We ran MS-B86bl on C substituting for Si in 1T-SiTe2 [P-3m1] (1 in 9) (remark: doubtful: it includes the strain energy of another functional's geometry) and found that its energy of substitution is 3.60 eV.

We ran PBEsol on the Pd_Li defect in hexagonal lithium manganese borate [P-6] (1 in every 6 substituted) (remark: not the ground state) and found that its energy of substitution is 4.60 eV.